DFT results

Q: What does ωB97M-V//ωB97X-D3(BJ) give for gaseous TeH(hmds) (name: (bis(trimethylsilyl)amido)hydridotellurium)?
A: The Te 5p contribution to the orbital occupied by the extra electron at the optimized anion geometry is 61 %, the N 2p contribution to the orbital occupied by the extra electron at the optimized anion geometry is 27 % and the r<sub>rms</sub> of the extra electron's orbital in the relaxed anion is 2.2 Å.